Simulation summary

formula; case; theory; remark; isotropic ¹¹B hyperfine coupling constant [MHz]; axial part b of the boron-11 hyperfine tensor (where A∥ = a + 2b) [MHz]
hexagonal BN; (N_{B} + V_{B}) complex, at the measured lattice, charge 0, spin 1/2, about Cs symmetry, nucleus: B with 3 N at 1.38 to 1.55 Å, 3.7 Å from the atom with the most spin; r2SCAN on HSE06 geometries; in a test radical the isotropic part was over 25% off the all-electron value; 2.49; 5.58